Computed values

With GGA-PBEsol, we obtain for Lu$_2$TaNbO$_8$ (P2, no. 3) (remark: doubtful: it includes the strain energy of another functional's geometry) a mixing energy relative to LuTaO$_4$ and LuNbO$_4$ in the P2/c structure of 9.494 meV atom⁻¹.